Simulation summary

| Compound | System | Functional | Remark | Mayer bond index of the breaking H···O bond | Mayer bond order of the developing ruthenium–oxygen bond |
|---|---|---|---|---|---|
| transition state of the gas-phase reaction Ru(C2H5)Cp(CO)2 + Si(OH)(NH2)3 → Ru(OSi(NH2)3)Cp(CO)2 + C2H6 | singlet path; second reactant: a molecular model of a silanol on nitride; surface modeled: silicon nitride | ωB97X-D3(BJ) | another of the model's groups binds in the highest saddle, which may lie too low | 0.37 | 0.31 |